Calculated properties

2H-WSe2 (space group P63/mmc), interstitial P, in the growth that favours it most / r²SCAN+rVV10 with HSE06 band edges / defect formation energy with E_F halfway between the VBM and CBM: 2.53 eV